Computed values

Crystal, Symmetry, System, Theory, Remark, Result
ScSnO2, R-3m, "(11-20) surface, 4.8 Å film", HSE06, doubtful: it includes the strain energy of another functional's geometry, surface energy 1.22 J/m²
GdCrO3, Pnma, "(0 0 1) facet, 10.5 Å slab", HISS, not the ground state, net moment 2.00 μB per atom
Hf3ZrSn2S4Se8, Cm, -, rev-vdW-DF2, doubtful: the gap is so narrow that the bands may be inverted, hole mass (harmonic mean over directions) 0.269 m_e
VFe2C, Pna21, -, PBEsol, -, net moment 0.28 μB per atom